Calculated properties

Calculations on O on As's site in cubic BAs in F-43m (charge -1, 2 unpaired electrons, O relaxed off the site) with r²SCAN yield an O self-force constant along the softest principal axis of 5.3 eV/Å², an intermediate principal value of the onsite force-constant tensor Φii of the oxygen atom of 10.9 eV/Å² and an on-site IFC of O (stiffest axis) of 38.3 eV/Å². Calculations on the point defect O_i in cubic C in #227 (zero net charge) with HSE06 (remark: from a small supercell, whose images affect the defect strongly) yield an O self-force constant along the softest principal axis of 5.2 eV/Å², an intermediate principal value of the onsite force-constant tensor Φii of the oxygen atom of 32.7 eV/Å² and an on-site IFC of O (stiffest axis) of 155 eV/Å². With HSE06, we obtain for the point defect O_i in zinc-blende InP in #216 (zero net charge) (remark: rough, as an atom is too loosely held to be harmonic) an O self-force constant along the softest principal axis of 0.8 eV/Å², an intermediate principal value of the onsite force-constant tensor Φii of the oxygen atom of 3.4 eV/Å² and an on-site IFC of O (stiffest axis) of 45.5 eV/Å². Calculations on the point defect O_i in beta-Si3N4 (q = -2) with r²SCAN yield an O self-force constant along the softest principal axis of 9.4 eV/Å², an intermediate principal value of the onsite force-constant tensor Φii of the oxygen atom of 19.5 eV/Å² and an on-site IFC of O (stiffest axis) of 23.8 eV/Å². Calculations on the point defect O_Sb in zinc-blende AlSb (net charge -1, off-centre O in the optimised geometry) with r²SCAN yield an O self-force constant along the softest principal axis of 4.2 eV/Å², an intermediate principal value of the onsite force-constant tensor Φii of the oxygen atom of 9.3 eV/Å² and an on-site IFC of O (stiffest axis) of 14.1 eV/Å². Calculations on the point defect O_N in zinc-blende BN (q = +1) with HSE06 yield an onsite force constant Φii of the oxygen atom along any direction of 24.0 eV/Å². Calculations on the point defect O_N in wurtzite InN (q = +1) with HSE06 yield an O self-force constant along the softest principal axis of 8.4 eV/Å², an intermediate principal value of the onsite force-constant tensor Φii of the oxygen atom of 8.7 eV/Å² and an on-site IFC of O (stiffest axis) of 8.7 eV/Å². Calculations on the point defect O_i in 2H-AlN (q = -2) with r²SCAN yield an O self-force constant along the softest principal axis of 15.8 eV/Å², an intermediate principal value of the onsite force-constant tensor Φii of the oxygen atom of 27.0 eV/Å² and an on-site IFC of O (stiffest axis) of 27.0 eV/Å².